Calculated properties

Lu3ScS6 (space group R3) / r2SCAN / formation energy per atom: -2.27 eV/atom
GdHg5 (space group P-62m), (21-30) surface plane / r2SCAN / γ_surf: 0.53 J/m²
Nb3Si (space group I-4), H_i center / r2SCAN / binding energy of an extra hydrogen atom to the host lattice: 0.54 eV / volume occupied by a single inserted H atom: 2.7 Å^3 / change in the cell's net magnetic moment due to a single hydrogen interstitial: 0.00 μ_B
Cs2CdFe(CN)6 (space group Fm-3m) / r2SCAN / self-trapped hole (STH) level above Ev: 1.44 eV / hole self-trapping energy: 0.66 eV